Li2InGaSe2Te2 (space group C2); r2SCAN; lowest optical phonon at the zone centre (negative if imaginary) 57.49 cm⁻¹
tetragonal CaWO4 (space group I4_1/a), +3.38% shear strain between [110] and [001]; HISS; lowest optical phonon at the zone centre (negative if imaginary) 84.63 cm⁻¹
NiRhAl2 (space group R3m); PBEsol; lowest optical phonon at the zone centre (negative if imaginary) 90.09 cm⁻¹
hexagonal Sc2SbBi (space group P6_3/mmc), +1.5% biaxial strain in the (0001) plane, other dimensions held; PBEsol; lowest optical phonon at the zone centre (negative if imaginary) 55.41 cm⁻¹
monoclinic W3Te5Se (space group Cm); r2SCAN+rVV10; lowest optical phonon at the zone centre (negative if imaginary) 34.46 cm⁻¹
monoclinic In2GaAlP3Sb (space group Cm), +2% biaxial strain in the (001) plane, other dimensions held; PET-OMAD-S (machine-learned potential); lowest optical phonon at the zone centre (negative if imaginary) 57.91 cm⁻¹
cubic Cs2SrCdCl6 (space group Fm-3m); HSE06; lowest optical phonon at the zone centre (negative if imaginary) -28.67 cm⁻¹
Ti2VSi2 (space group P4/mbm), +1% uniaxial strain along [110], other dimensions held; PBEsol; lowest optical phonon at the zone centre (negative if imaginary) 139.2 cm⁻¹
monoclinic Ag4ZrTe3S (space group Cm), on the lattice of Ag4TiTe3S; HSE06; lowest optical phonon at the zone centre (negative if imaginary) 31.31 cm⁻¹
cubic Y3TiO (space group Pm-3m); SevenNet-l3i5 (machine-learned potential); lowest optical phonon at the zone centre (negative if imaginary) 105.5 cm⁻¹
rhombohedral Cd5SeTe4 (space group R3m), -3% biaxial strain in the (0001) plane, other dimensions held; Stillinger-Weber (force field); lowest optical phonon at the zone centre (negative if imaginary) 31.14 cm⁻¹
trigonal Cs2LiAlF6 (space group P-3m1), on the lattice of Cs2LiRhF6; r2SCAN; lowest optical phonon at the zone centre (negative if imaginary) 41.81 cm⁻¹; mean electronic relative permittivity 2.075; long-wavelength refractive index (mean over directions) 1.441; birefringence (extraordinary less ordinary index) -0.013
Pt4Se3S5 (space group P3m1); r2SCAN+D3(BJ); lowest optical phonon at the zone centre (negative if imaginary) 104.3 cm⁻¹
orthorhombic Ti4N3 (space group Cmmm); PBEsol; lowest optical phonon at the zone centre (negative if imaginary) 231.2 cm⁻¹
orthorhombic In5AlAs6 (space group Pmm2); PBEsol; lowest optical phonon at the zone centre (negative if imaginary) 39.44 cm⁻¹; mean lattice thermal conductivity at 300 K 12.73 W/(m K); mean lattice thermal conductivity at 300 K with a single isotope of each element 12.75 W/(m K)
tetragonal SrRhGa6 (space group P4/mmm); PET-MAD-S 1.6 (machine-learned potential); lowest optical phonon at the zone centre (negative if imaginary) 68.02 cm⁻¹
rhombohedral InAl4As4Sb (space group R3m); PBEsol; lowest optical phonon at the zone centre (negative if imaginary) 35.21 cm⁻¹
triclinic ScBi2SbS6 (space group P1), -1.2% uniaxial strain along [001]; PBEsol; lowest optical phonon at the zone centre (negative if imaginary) 35.69 cm⁻¹; mean electronic relative permittivity 11.37; long-wavelength refractive index (mean over directions) 3.372
trigonal B2Al4N3As3 (space group P3m1); PBEsol; lowest optical phonon at the zone centre (negative if imaginary) -43.53 cm⁻¹
tetragonal SrPb2Bi (space group P4/mmm), -0.8% biaxial strain in the (110) plane; HSE06; lowest optical phonon at the zone centre (negative if imaginary) 11.40 cm⁻¹
orthorhombic Ti5Ir (space group Cmmm); HSE06; lowest optical phonon at the zone centre (negative if imaginary) -277.6 cm⁻¹
trigonal Zr6CN5 (space group P-31m); PBEsol; lowest optical phonon at the zone centre (negative if imaginary) 180.2 cm⁻¹; resistivity from phonons at 300 K (in the basal plane) 29.48 μΩ cm; resistivity from phonons at 300 K (along c) 13.67 μΩ cm; electron-phonon coupling constant λ 0.375; electrons' mean free path at 300 K 8.848 nm
spinel CdAl2O4 (space group Fd-3m), +1.5% shear strain between [110] and [001]; PBEsol; lowest optical phonon at the zone centre (negative if imaginary) 136.3 cm⁻¹; mean electronic relative permittivity 3.771; long-wavelength refractive index (mean over directions) 1.942
perovskite LaInO3; PBEsol; lowest optical phonon at the zone centre (negative if imaginary) 66.99 cm⁻¹; mean electronic relative permittivity 4.949; long-wavelength refractive index (mean over directions) 2.225